Calculated properties

According to DFT (r2SCAN), a complex of Y at the Al position and Ge at the Al position (Y$_\text{Al}$–Ge$_\text{Al}$) in α-Al$_{2}$O$_{3}$ (in the q = +1 charge state) has an average partial charge from Bader analysis of 3 oxygen atoms 1.5 Å away from the defect center of -1.53 e, an average partial charge from Bader analysis of 3 oxygen atoms 2.8 Å away from the defect center of -1.60 e, an average partial charge from Bader analysis of 2 aluminum atoms 2.9 Å away from the defect center of 2.52 e, an average partial charge from Bader analysis of 3 oxygen atoms 2.9 Å away from the defect center of -1.54 e, an average partial charge from Bader analysis of 3 aluminum atoms 3.0 Å away from the defect center of 2.52 e and an average partial charge from Bader analysis of 2 oxygen atoms 4.3 Å away from the defect center of -1.68 e.
At the r2SCAN on r2SCAN+rVV10 geometries level, a surface O atom (bonded to H and Ga, and to Ga of the adsorbate; 0.3 Å below the adsorbate-free surface's top heavy atom) beside the adsorbed product of the step O-GaEt2* + H2O → O-GaEt(OH)* + C2H6 (earlier: GaEt3 binds at O-H and loses Et as C2H6) on hydroxylated (010) surface of β-Ga$_{2}$O$_{3}$ with OH densities of 5.8 nm⁻² (terminal) and 5.8 nm⁻² (bridging) (adsorption density 0.73 nm⁻²) (remark: the product may have lower forms) shows a net Bader charge of the oxygen atom in the ground state of -1.30 e and a Q$_{Bader}$ of O (final state, incl. core-hole charge) of -0.80 e.
At the r2SCAN on r2SCAN+rVV10 geometries level, an O atom (bonded to S, and to 2 Mo of the surface; one of 2 alike) of intact adsorbed SO2 on pristine molybdenum (110) substrate (adsorption density 0.89 nm⁻²) (remark: at best metastable, as a reacted form is lower) shows a net Bader charge of the oxygen atom in the ground state of -1.15 e, a Q$_{Bader}$ of O (final state, incl. core-hole charge) of -0.77 e and a Bader electrons gained by the adsorbate upon core-hole creation (overestimates the charge transfer) of 0.78.
According to r2SCAN on r2SCAN+rVV10 geometries, a surface O atom (bonded to H and 3 La; 0.3 Å below the adsorbate-free surface's top heavy atom) beside the adsorbed product of the step O-H* + TaCl5 → O-TaCl4* + HCl on hydroxylated h-La$_{2}$O$_{3}$(0001) with 10.0 OH nm⁻² (adsorption density 0.83 nm⁻²) (remark: one of several forms of this termination; the surface is metastable, as it has a lower form; the product may have lower forms; a little less sure, as it converged slowly) has a Q$_{Bader}$ of O (final state, incl. core-hole charge) of -0.84 e.
At the DFT (r2SCAN) level, a complex of S at the O position and S at the O position (S$_\text{O}$–S$_\text{O}$) in monoclinic HfO$_{2}$ (net charge +2, at the O lattice position having 3 Hf atoms 2.04 to 2.14 Å away) shows a Bader charge on a single O atom at 3.2 Å from the defect centre, the lower of 2 distinct values there of -1.35 e, a partial charge q from Bader analysis of one O atom 3.2 Å away from the defect center, the higher in signed value of 2 types there of -1.28 e, a Bader effective charge of an individual Hf atom at a distance of 3.3 Å from the defect center of 2.60 e, a Bader effective charge of an individual Hf atom at a distance of 3.5 Å from the defect center of 2.61 e, a Bader effective charge of an individual O atom at a distance of 3.5 Å from the defect center of -1.31 e and a Bader effective charge of an individual O atom at a distance of 3.6 Å from the defect center of -1.29 e.
According to DFT (r2SCAN), a complex of F in an interstitial position and Hf at the In position (F$_\text{i}$–Hf$_\text{In}$) in c-In$_{2}$O$_{3}$ (charge 0, on the In site with 6 O at 2.13 to 2.23 Å, atom: O with 1 Hf at 2.06 Å, 3 In at 2.08 to 2.62 Å and 1 F at 2.38 Å, 2.1 Å from the defect) has a net Bader charge on O in the ground state of -1.29 e and a defect-induced change in the Bader charge on oxygen of 0.00 e.
At the r2SCAN on r2SCAN+rVV10 geometries level, an O atom (in CO2; bonded to C; accepting an H bond from N) of reacted CO2 (turned into CH2NO2 (with NH2 from the slab, on Al)) on AlN(0001), with NH2 on three in four of the top Al atoms and NH3 on the rest (coverage 1.00 per nm²) (remark: the slab has an unscreened polarization field; other products may be lower) shows a net Bader charge of the oxygen atom in the ground state of -1.25 e, a Q$_{Bader}$ of O (final state, incl. core-hole charge) of -0.70 e and a Bader electrons gained by the adsorbate upon core-hole creation (overestimates the charge transfer) of 0.37.
At the r2SCAN on r2SCAN+rVV10 geometries level, an O atom (in C4H11O2Si; bonded to C and Si; accepting an H bond from O; one of 2 alike) of the adsorbed product of the step O-Si(OEt)3* → O-SiH(OEt)2* + MeCH=O (earlier: Si(OEt)4 binds at O-H and loses OEt as EtOH) on α-cristobalite SiO2(101) with 4.9 single silanols per nm² (coverage 0.61 per nm²) (remark: the product may have lower forms) shows a net Bader charge of the oxygen atom in the ground state of -1.39 e, a Q$_{Bader}$ of O (final state, incl. core-hole charge) of -0.79 e, a Bader electrons gained by the adsorbate upon core-hole creation (overestimates the charge transfer) of 0.11 and a max–min spread in initial-state O 1s chemical shifts among like atoms of 0.07 eV.
At the DFT (r2SCAN) level, a complex of Ga at the Zr position and Cl at the O position (Ga$_\text{Zr}$–Cl$_\text{O}$) in monoclinic ZrO$_{2}$ (net charge -2, at the O lattice position having 3 Zr atoms 2.05 to 2.16 Å away) shows a Bader effective charge of an individual O atom at a distance of 2.2 Å from the defect center of -1.30 e, a Bader effective charge of an individual O atom at a distance of 2.5 Å from the defect center of -1.32 e, a Bader effective charge of an individual Zr atom at a distance of 2.6 Å from the defect center of 2.54 e, a Bader effective charge of an individual O atom at a distance of 2.9 Å from the defect center of -1.35 e, a Bader effective charge of an individual O atom at a distance of 3.0 Å from the defect center of -1.31 e and a Bader effective charge of an individual O atom at a distance of 3.1 Å from the defect center of -1.25 e.
At the DFT (r2SCAN) level, a complex of Y at the Hf position and W at the Hf position (Y$_\text{Hf}$–W$_\text{Hf}$) in HfZrO$_{4}$ (Pc) (polar orthorhombic phase, Hf and Zr in alternate (001) planes, charge +1, atom: O with 1 W at 1.82 Å, 1 Zr at 2.36 Å and 1 Y at 2.40 Å, 1.8 Å from the defect) shows a net Bader charge on O in the ground state of -1.12 e and a defect-induced change in the Bader charge on oxygen of 0.20 e.
According to r2SCAN on r2SCAN+rVV10 geometries, a surface O atom (bonded to H and Ti, and to Mo of the adsorbate; 0.4 Å above the adsorbate-free surface's top heavy atom) beside the adsorbed product of the step O-H* + MoO2Cl2 → O-MoO2Cl* + HCl on hydroxylated anatase TiO$_{2}$(001) at a terminal OH coverage of 4.7 nm⁻² (adsorption density 0.78 nm⁻²) (remark: the real surface's full reconstruction is left out; the product may have lower forms) has a net Bader charge of the oxygen atom in the ground state of -1.26 e and a Q$_{Bader}$ of O (final state, incl. core-hole charge) of -0.84 e.
According to DFT (r2SCAN), a complex of H in an interstitial position and Al at the Ti position (H$_\text{i}$–Al$_\text{Ti}$) in tetragonal SrTiO$_{3}$ (in the q = 0 charge state) has a Bader effective charge of an individual O atom at a distance of 3.1 Å from the defect center of -1.32 e, a Bader effective charge of an individual Ti atom at a distance of 3.2 Å from the defect center of 2.26 e, an average partial charge from Bader analysis of 2 oxygen atoms 3.6 Å away from the defect center of -1.31 e, a Bader effective charge of an individual O atom at a distance of 3.8 Å from the defect center of -1.29 e, a Bader effective charge of an individual Sr atom at a distance of 4.2 Å from the defect center of 1.62 e and a Bader effective charge of an individual O atom at a distance of 4.9 Å from the defect center of -1.27 e.
At the DFT (r2SCAN) level, an O atom (bonded to 3 Hf at 2.06 to 2.36 Å and 1 Ti at 2.26 Å; 3.9 Å from the defect's centre; 3.1 Å into the monoclinic HfO2(001) from the electrode's outer plane) at Cl on C's site (0.8 Å into the electrode from the electrode's outer plane) in a stack of m-HfO$_{2}$(001) between two Ti$_{3}$AlC(001) contacts (remark: one small model of the interface; includes a wider rearrangement of the stack; the stack's own moments are left out) shows a ground-state net Bader charge on the oxygen atom of -1.40 e and an electron gain on the core-hole atom in bands within about 1 eV of the Fermi level of -0.01.
At the r2SCAN on r2SCAN+rVV10 geometries level, an O atom (in O2; bonded to O, and to As of the surface) of reacted O3 (split into O2 (on As and Ga) and O (on As and Ga)) on clean In$_{0.5}$Ga$_{0.5}$As(110) surface (adsorption density 0.69 nm⁻²) (remark: the alloy is an ordered stand-in; other products may be lower) shows a net Bader charge of the oxygen atom in the ground state of -0.60 e.
According to DFT (r2SCAN), Al on Ge's site next to As on Ge's site in rutile GeO2 (P42/mnm) (charge 0, atom: O with 1 As at 1.80 Å, 1 Al at 1.91 Å and 1 Ge at 1.93 Å, 1.8 Å from the defect) has a net Bader charge on O in the ground state of -1.31 e and a defect-induced change in the Bader charge on oxygen of -0.02 e.
According to r2SCAN on r2SCAN+rVV10 geometries, an O atom (bonded to 3 Ta of the surface) of reacted N2O (split into N2 (on Ta) and O (on Ta)) on pristine tantalum (110) substrate (adsorption density 0.81 nm⁻²) (remark: other products may be lower) has a net Bader charge of the oxygen atom in the ground state of -1.24 e, a Q$_{Bader}$ of O (final state, incl. core-hole charge) of -0.81 e and a Bader electrons gained by the adsorbate upon core-hole creation (overestimates the charge transfer) of 0.56.
At the r2SCAN on r2SCAN+rVV10 geometries level, an O atom (in C2H6AlO; bonded to H and Al; accepting an H bond from O) of the adsorbed product of the step O-AlEt2* + H2O → O-AlEt(OH)* + C2H6 (earlier: AlEt3 monomer binds at O-H and loses Et as C2H6) on amorphous InGaZnO4 with 6.9 OH per nm² (coverage 0.86 per nm²) (remark: one small patch, and a learned potential made the glass; the surface is metastable, as it has a lower form; the product may have lower forms) shows a net Bader charge of the oxygen atom in the ground state of -1.46 e, a Q$_{Bader}$ of O (final state, incl. core-hole charge) of -0.87 e and a Bader electrons gained by the adsorbate upon core-hole creation (overestimates the charge transfer) of 0.15.
At the r2SCAN on r2SCAN+rVV10 geometries level, an O atom (in a molecule with no bond to the surface; bonded to H and C; accepting an H bond from N, donating an H bond to N) of intact adsorbed acetic acid on amorphous Si$_{3}$N$_{4}$ slab terminated by NH$_{2}$ (4.3 nm⁻²) and NH (4.3 nm⁻²) (adsorption density 0.86 nm⁻²) (remark: one small patch, and a learned potential made the glass; the surface is metastable, as it has a lower form) shows a net Bader charge of the oxygen atom in the ground state of -1.28 e, a Q$_{Bader}$ of O (final state, incl. core-hole charge) of -0.75 e and a Bader electrons gained by the adsorbate upon core-hole creation (overestimates the charge transfer) of 0.17.
According to DFT (r2SCAN), a complex of an Al-site vacancy and Si at the Al position (V$_\text{Al}$–Si$_\text{Al}$) in rhombohedral LaAlO$_{3}$ (R$\bar{3}$c) (in the q = -2 charge state) has a Bader effective charge of an individual O atom at a distance of 3.7 Å from the defect center of -1.57 e, a Bader effective charge of an individual O atom at a distance of 4.0 Å from the defect center of -1.45 e, an average partial charge from Bader analysis of 2 aluminum atoms 4.3 Å away from the defect center of 2.51 e, an average partial charge from Bader analysis of 3 lanthanum atoms 4.5 Å away from the defect center of 2.14 e and a Bader effective charge of an individual Al atom at a distance of 5.8 Å from the defect center of 2.51 e.
At the r2SCAN on r2SCAN+rVV10 geometries level, a surface O atom (bonded to H and Ga; accepting an H bond from N, donating an H bond to O; level with the adsorbate-free surface's top heavy atom) beside reacted aniline (turned into C6H8N (with H from the slab, with no bond to the surface)) on (0001) face of GaN with three quarters of its outermost gallium atoms bound to OH and the remainder to H$_{2}$O (adsorption density 0.95 nm⁻²) (remark: the slab has an unscreened polarization field; the surface is metastable, as it has a lower form; other products may be lower) shows a net Bader charge of the oxygen atom in the ground state of -1.32 e and a Q$_{Bader}$ of O (final state, incl. core-hole charge) of -0.80 e.
According to DFT (r2SCAN), N on O's site next to Ti on Hf's site in HfSiO4 (I41/amd) (charge +1) has a Bader effective charge of an individual O atom at a distance of 2.9 Å from the defect center of -1.46 e, a Bader effective charge of an individual O atom at a distance of 3.1 Å from the defect center of -1.44 e, a Bader effective charge of an individual Si atom at a distance of 3.1 Å from the defect center of 3.18 e, a Bader effective charge of an individual O atom at a distance of 3.4 Å from the defect center of -1.48 e, a Bader effective charge of an individual O atom at a distance of 3.5 Å from the defect center of -1.48 e and a Bader effective charge of an individual Si atom at a distance of 3.8 Å from the defect center of 3.18 e.